r2SCAN gives AlRh₂Li (space group Fm3̄m, no. 225) a ρ of 7.87 g/cm^3, an E_hull (compound itself excluded from the hull) of 29 meV atom⁻¹, a cohesive energy of the solid of 4.70 eV/atom and a total DOS at the Fermi energy of 0.49 per eV per atom.

r2SCAN gives the L10 PtMn(102) surface a surface energy γ of 2.07 J/m².

r2SCAN predicts that the (110) surface of BaAg4Ga2 (space group I4/mmm) has a surface energy γ of 0.58 J/m².

r²SCAN+U+rVV10 predicts that VZr₄O₈ (space group C2, no. 5) has a maximum local magnetic moment of 2.02 μ_B, a μ0M of 0.00 T, a magnitude of the spin polarisation of the Fermi-level density of states of 0.00 % and a FM stabilisation energy against the most favourable competing order of -7 meV per magnetic atom.